First-principles data

1. LaNi2Ga2 (space group I4/mmm): r2SCAN real part of the dielectric function at 633 nm -8.4, imaginary part of the relative permittivity at 633 nm 17
2. CaRh2Si2 (space group I4/mmm): r2SCAN real part of the dielectric function at 633 nm -1.0, imaginary part of the relative permittivity at 633 nm 16
3. monoclinic Zr-Pd-Pt compound Zr₂Pd₃Pt₄ (space group C2/m): r2SCAN real part of the dielectric function at 633 nm 2.9, imaginary part of the relative permittivity at 633 nm 27
4. Ca2Zn7Ga (space group P-4m2): r2SCAN real part of the dielectric function at 633 nm -14, imaginary part of the relative permittivity at 633 nm 16
5. tetragonal Ba-Cu-Ga compound Ba₂CuGa₇ (space group P4mm): r2SCAN real part of the dielectric function at 633 nm -3.4, imaginary part of the relative permittivity at 633 nm 23
6. trigonal Sc-Ag-Ga compound Sc₂AgGa₃ (space group P3m1): r2SCAN real part of the dielectric function at 633 nm 6.8, imaginary part of the relative permittivity at 633 nm 25
7. monoclinic Mg-Ir-Sn compound Mg₂IrSn₂ (space group C2/m): r2SCAN real part of the dielectric function at 633 nm -1.2, imaginary part of the relative permittivity at 633 nm 11
8. hexagonal Zr₃Ru₃SiP₂ (space group P6̄2m): r2SCAN real part of the dielectric function at 633 nm 17, imaginary part of the relative permittivity at 633 nm 25